First-principles data

[r²SCAN+rVV10] hexagonal Ho2CTe [P63/mmc]: bulk modulus = 99 GPa
[HSE06+D3] ZnBe2Te3 [Cc]: net moment = 0.00 μB per atom
[HSE06] zinc blende BePo [F-43m]: theoretical band gap = 2.21 eV
[r²SCAN+U] orthorhombic SrPbTi2O6 [Amm2]: shear modulus = 70 GPa, Young's modulus = 174 GPa
[r²SCAN+DMFT at 600 K with a fixed double counting, paramagnetic] hexagonal Zr6MnBi2 [P-62m], double counting: fixed, kelvin: 600: paramagnet's gap by DMFT = 0.0 eV, mass enhancement by DMFT = 1.20, electronic heat capacity coefficient γ by DMFT, per formula unit = 32.6 mJ/(mol K²), paramagnet's largest lasting local moment along one axis by DMFT = 0.90 μB, largest instantaneous local moment along one axis by DMFT = 2.17 μB
[HSE06] triclinic NaC6H3O4N2·2H2O [P-1]: theoretical band gap = 4.35 eV
[r²SCAN, Reuss's bound at 300 K] delafossite YCuO2 [R-3m]: Reuss bulk modulus at 300 K by r2SCAN = 121.8 GPa
[r²SCAN+rVV10] tetragonal Ti4ZnBi2 [I4/mcm]: largest atomic moment = 0.92 μB, magnetisation = 0.41 T, size of the spin polarisation at Fermi level = 27 %, lead of parallel spins over the best other order = 14 meV per magnetic atom